the reaction Ru(C6H6)(chd)* + O* → Ru(cyclo[CH2CHCHCHCHCH])(C6H6)* + OH* on Ru(10-15), chd: 1,3-cyclohexadiene
functional: optB88-vdW//rev-vdW-DF2
remark: this method puts whole depositions too far uphill
reaction energy (each species adsorbed separately): -1.76 eV

N(CH3)2_ads + HCOOH_ads → HN(CH3)2_ads + HCOO_ads over Mo(111)
functional: RPBE//rev-vdW-DF2
remark: not checked against measurements
reaction energy (each species adsorbed separately): -0.82 eV